Titanium at the zirconium position (Ti_Zr) in zirconium monosulfide (space group P4/nmm, tetragonal) (1 in 16) was studied in HSE, where its DOS within ~0.4 eV of E_F equals 0.478 states/eV per atom. Within HSE, a neutral magnesium-on-bismuth antisite (Mg_Bi) in Mg6AuBi2 (space group P-62m, hexagonal) (27-atom cell) is found to have a DOS within ~0.4 eV of E_F of 0.238 states/eV per atom. Within r²SCAN, gallium at the silicon position (Ga_Si) (next to 4 Hf and 5 Pd) in HfPdSi (space group P2_1/m, monoclinic) (1 in 12) is found to have a DOS within ~0.4 eV of E_F of 0.278 states/eV per atom. Within GGA-PBEsol, a neutral Pd-on-Ge antisite in Sr2Pd3Ge (space group R-3m) (24-atom cell) is found to have a DOS within ~0.4 eV of E_F of 0.378 states/eV per atom. Palladium at the silver position (Pd_Ag) in PtAgCu2 (space group P4/mmm, tetragonal) (1 in 8) was studied in r2SCAN+rVV10, where its DOS within ~0.4 eV of E_F equals 0.393 states/eV per atom. W substituting for Si in A15 Mo3Si (space group Pm-3n) (1 in 8) was studied in r2SCAN+D3(BJ)-ATM+SOC, where its DOS within ~0.4 eV of E_F equals 0.547 states/eV per atom. A neutral Zn-on-Al antisite in Zn3Al (space group P4/mmm) (32-atom cell) was studied in SOGGA, where its DOS within ~0.4 eV of E_F equals 0.292 states/eV per atom. Within HSEsol, Sr2MgAg (space group Fm-3m, cubic) is found to have a DOS within ~0.4 eV of E_F of 0.724 states/eV per atom. A neutral lithium interstitial defect (Li_i) in TiSi3TaC5 (space group P3m1, trigonal) (40-atom cell) was studied in r2SCAN+SOC, where its DOS within ~0.4 eV of E_F equals 0.179 states/eV per atom. CaCuF6 (space group R-3, rhombohedral) was studied in HSE, where its DOS within ~0.4 eV of E_F equals 0.320 states/eV per atom, its spin polarization near E_F equals 100 % and its maximum site-projected spin moment equals 0.876 μB. Sb substituting for Nb in NbRh3 (space group Pm-3m) (25% Sb) was studied in vdW-DF3-opt1, where its DOS within ~0.4 eV of E_F equals 0.712 states/eV per atom. Within r²SCAN, Hf2NbAl (space group P4/mmm, tetragonal) is found to have a DOS within ~0.4 eV of E_F of 0.969 states/eV per atom.